Simulation summary

1. MgV2O4 (magnesium vanadium oxide) [I4_1/amd], gold-on-vanadium substitution, substituted fraction x = 1/8: r2SCAN ΔE_sub 6.72 eV
2. chalcopyrite As2SnZn [I-42d], copper-on-zinc substitution, substituted fraction x = 1/8: r2SCAN length of lattice vector a 5.834 Å, lattice parameter c 11.79 Å, average distance from the dopant site to its 4 nearest neighbors 2.377 Å, volume change per atom -0.842 %
3. As5Ga5In2P2 [P1], aluminum-on-indium substitution (next to 4 As), substituted fraction x = 1/4: GW (G0W0@r2SCAN) theoretical widest DOS gap near the Fermi level EF 1.624 eV, theoretical occupied-unoccupied gap 1.624 eV
4. intermetallic Au6Ag15Zn10Ni2 [C2/m], middle impurity pair: vdW-DF2 (remark: doubtful: it includes the strain energy of another functional's geometry) binding energy Eb of the defect pair (negative for attraction) 0.079 eV